Cu2Co2NiTa (No. 44); r2SCAN+rVV10; V/N: 12 Å³ per atom
CdHg6Se5Te2 (R3m); r²SCAN; lowest zone-center optical phonon frequency (negative if imaginary): 13.44 cm^-1
CuSr2LiO4 (No. 123); GGA-PBEsol; compression modulus: 102 GPa
InHfTaC (No. 164), fixed TaNbInC cell; HSE; calculated VBM–CBM gap: 0.0 eV
Rh2PdZn3 (P4/mmm); BEEF-vdW; V/N: 14 Å³ per atom
VBrCl (No. 156); r2SCAN+D3(BJ) (remark: not the ground state); electron band mass: 1.32 mₑ
AlNaRbCsH6 (No. 216); GGA-PBEsol; V/N: 15 Å³ per atom
Ti3TaC2As2 (P3m1); HSE (remark: doubtful: it includes the strain energy of another functional's geometry); enthalpy of formation: -1.0 eV per atom